Computed values

Task: estimate the optB88-vdW//rev-vdW-DF2 result for the reaction RuO3* → RuO2* + O* on Ru(0001) precovered with 9.8 O per nm² (1.02 nm² cell) (remark: this method puts whole depositions too far uphill).
Answer: reaction energy for separately adsorbed reactants and products -0.23 eV